Computed values

1. chalcopyrite ZnGeAs2 in I-42d, +1.5% uniaxial strain along [001], other dimensions held: PBE+D3(BJ) strain-induced change in total energy 1.461 meV per atom, uniaxial stress (tension positive) 1.503 GPa
2. zincblende cadmium selenide, ε_[001] = -3%, uniaxial: DFT (PBE) strain-induced change in total energy 2.084 meV per atom, uniaxial stress (tension positive) -0.674 GPa
3. orthorhombic CoFe in Cmmm, ε_[001] = +2.25%, uniaxial: SevenNet-l3i5 (machine-learned potential) (remark: doubtful: it relaxed to a cell whose proportions differ from the given one's by over 8%) strain-induced change in total energy 1.785 meV per atom, uniaxial stress (tension positive) 3.010 GPa
4. h-boron nitride, ε_[1-100] = +1.5%, uniaxial: GFN1-xTB (tight binding) strain-induced change in total energy 4.899 meV per atom, uniaxial stress (tension positive) 11.34 GPa
5. MoCrC2 in P63/mmc, +1% biaxial strain in the (0001) plane, other dimensions held: PET-OMat-S (machine-learned potential) strain-induced change in total energy 4.289 meV per atom, average in-plane stress (σ_xx + σ_yy)/2 (tensile > 0) 7.054 GPa
6. HfSSe, nanosheet, +1.5% in-plane biaxial strain: PET-MAD-S 1.6 (machine-learned potential) strain-induced change in total energy 4.796 meV per atom, average in-plane stress (tensile positive) 1.231 N/m
7. Rb4Au7Sn2 in R-3m, +1.5% uniaxial strain along [0001]: PET-OMat-S (machine-learned potential) strain-induced change in total energy 0.989 meV per atom, uniaxial stress (tension positive) 0.656 GPa
8. trigonal lithium zirconium nitride (Li2ZrN2) in P-3m1, ε_[11-20] = +3%, uniaxial: PET-OMat-S+D3(BJ) (machine-learned potential) strain-induced change in total energy 9.150 meV per atom, uniaxial stress (tension positive) 9.706 GPa
9. hexagonal In2GaAlO6 in P-6m2, -1% (11-20) biaxial strain: DFT (PBEsol) strain-induced change in total energy 2.172 meV per atom, average in-plane stress (σ_xx + σ_yy)/2 (tensile > 0) -2.832 GPa
10. Pt4GeSi3 in Pm, -1.6% uniaxial strain along [010]: CHGNet 0.3.0 (machine-learned potential) (remark: doubtful: it relaxed to a cell whose proportions differ from the given one's by over 8%) strain-induced change in total energy -0.066 meV per atom, uniaxial stress (tension positive) -0.641 GPa
11. GeSi7 in P-43m, -2% uniaxial strain along [111]: MACE-MPA-0 (machine-learned potential) strain-induced change in total energy 4.125 meV per atom, uniaxial stress (tension positive) -3.166 GPa
12. cubic aluminum nitride in F-43m, +1% (111) biaxial strain: DFT (PBEsol) strain-induced change in total energy 3.073 meV per atom, average in-plane stress (σ_xx + σ_yy)/2 (tensile > 0) 4.757 GPa